Sn-doped monoclinic ZrO₂ (P21/c) with 6.25% of cation sites substituted (cell and ions relaxed to zero stress, single Zr₃₀Sn₂O₆₄ SQS cell) was studied in r2SCAN+rVV10, where its mean Bader charge of Sn equals 2.60 e, its mean Bader charge of Zr equals 2.68 e and its mean Bader charge of O equals -1.34 e.
Sn-doped t-HfO₂ (P42/nmc, 6.25% Sn on cation sites) (epitaxially strained to the (111) plane of the polar phase at +2% biaxial strain, in its own lowest-energy orientation, single Hf₃₀Sn₂O₆₄ SQS) was studied in r2SCAN+rVV10 (remark: the tetragonal cell is distorted, and is tetragonal only on average), where its mean Bader charge of Sn equals 2.60 e, its mean Bader charge of Hf equals 2.74 e and its mean Bader charge of O equals -1.36 e.
Within r2SCAN+rVV10, Sn-doped t-Hf₀.₅Zr₀.₅O₂ (P42/nmc, 6.25% Sn on cation sites) (epitaxially strained to the (001) plane of the polar phase at -2% biaxial strain, in its own lowest-energy orientation, single Hf₁₅Zr₁₅Sn₂O₆₄ SQS) (remark: the tetragonal cell is distorted, and is tetragonal only on average) is found to have a mean Bader charge of Sn of 2.60 e, a mean Bader charge of Hf of 2.73 e, a mean Bader charge of Zr of 2.70 e and a mean Bader charge of O of -1.35 e.
Sn-doped polar orthorhombic (Pca2_1) ZrO₂ with Sn on 3.12% of the cation sites and uncompensated vacancies on 3.12% of the O sites (cell and ions relaxed to zero stress, single Zr₃₁SnO₆₂ SQS cell) was studied in r2SCAN+rVV10, where its mean Bader charge of Sn equals 0.60 e, its mean Bader charge of Zr equals 2.67 e and its mean Bader charge of O equals -1.35 e.
Within r2SCAN+rVV10, Sn-doped antipolar orthorhombic Pbca ZrO₂ with 18.8% of the cation sites occupied by Sn (cell and ions relaxed to zero stress, single Zr₂₆Sn₆O₆₄ SQS cell) is found to have a mean Bader charge of Sn of 2.60 e, a mean Bader charge of Zr of 2.69 e and a mean Bader charge of O of -1.34 e.
Within r2SCAN+rVV10, tetragonal (P42/nmc) ZrO2 with Sn on 12.5% of the cation sites (stress-free, one quasi-random Zr28Sn4O64 cell) is found to have a mean Bader charge of Sn of 2.58 e, a mean Bader charge of Zr of 2.70 e and a mean Bader charge of O of -1.34 e.
Hf₀.₅Zr₀.₅O₂ in the orthorhombic Pbcn structure with 18.8% Sn substitution on the cation sublattice (cell and ions relaxed to zero stress, single Hf₁₃Zr₁₃Sn₆O₆₄ SQS cell) was studied in r2SCAN+rVV10, where its mean Bader charge of Sn equals 2.61 e, its mean Bader charge of Hf equals 2.74 e, its mean Bader charge of Zr equals 2.71 e and its mean Bader charge of O equals -1.35 e.
Within r2SCAN, amorphous Sn_2Zn_1O_x (remark: a learned potential made the glass; not checked against measurements) is found to have a mean Bader charge of Sn of 2.55 e, a mean Bader charge of Zn of 1.35 e and a mean Bader charge of O of -1.29 e.
Sn-doped polar orthorhombic (Pca2_1) ZrO₂ with Sn on 3.12% of the cation sites and uncompensated vacancies on 1.56% of the O sites (cell and ions relaxed to zero stress, single Zr₃₁SnO₆₃ SQS cell) was studied in r2SCAN+rVV10, where its mean Bader charge of Sn equals 1.47 e, its mean Bader charge of Zr equals 2.69 e and its mean Bader charge of O equals -1.34 e.
tetragonal (P42/nmc) HfO2 with Sn on 3.12% of the cation sites and uncompensated vacancies on 3.12% of the O sites (stress-free, one quasi-random Hf31SnO62 cell) was studied in r2SCAN+rVV10, where its mean Bader charge of Sn equals 0.43 e, its mean Bader charge of Hf equals 2.73 e and its mean Bader charge of O equals -1.37 e.
amorphous SnO2 was studied in r2SCAN (remark: a learned potential made the glass; not checked against measurements), where its mean Bader charge of Sn equals 2.56 e and its mean Bader charge of O equals -1.28 e.
Within r2SCAN+rVV10, Sn-doped polar orthorhombic HfO₂ (Pca2₁) with Sn on 12.5% of cation sites (cell and ions relaxed to zero stress, single Hf₂₈Sn₄O₆₄ SQS cell) is found to have a mean Bader charge of Sn of 2.60 e, a mean Bader charge of Hf of 2.73 e and a mean Bader charge of O of -1.36 e.